Computed values

monoclinic hafnium oxide, Cu_Hf, charge +1, spin 1, about C1 symmetry, nucleus: O with 1 Cu at 1.84 Å and 2 Hf at 2.32 to 2.41 Å, with the most spin
functional: r2SCAN on HSE06 geometries
remark: a lower, rearranged state exists; the ground state is unsure; in a test radical the isotropic part was over 25% off the all-electron value
isotropic ¹⁷O hyperfine coupling a: -49.0 MHz
axial ¹⁷O hyperfine coupling b (A∥ = a + 2b): -51.8 MHz

alpha-quartz SiO2 in P3221, interstitial Ag, charge 0, spin 1/2, about C2 symmetry, nucleus: O with 2 Si at 1.62 Å, 4.57 Å from the atom with the most spin, mean of 2 alike
functional: PBEsol on HSE06 geometries
remark: this charge is never the stable one
isotropic ¹⁷O hyperfine coupling a: -6.36 MHz
axial ¹⁷O hyperfine coupling b (A∥ = a + 2b): -1.12 MHz
quadrupole coupling eQVzz/h of ¹⁷O: -4.53 MHz
net spin on the atom (in its Voronoi cell): 0.007 electrons

alpha-alumina, H_i–V_Al center, charge 0, spin 1, about C1 symmetry, nucleus: O with 3 Al at 1.87 to 1.96 Å, 2.98 Å from the atom with the most spin
functional: HSE06
remark: the ground state is unsure
isotropic ¹⁷O hyperfine coupling a: -23.8 MHz
axial ¹⁷O hyperfine coupling b (A∥ = a + 2b): -59.8 MHz
quadrupole coupling eQVzz/h of ¹⁷O: -13.1 MHz
field-gradient asymmetry η: 0.20
net spin on the atom (in its Voronoi cell): 0.770 electrons
net s spin on the atom (in its PAW sphere): 0.012 electrons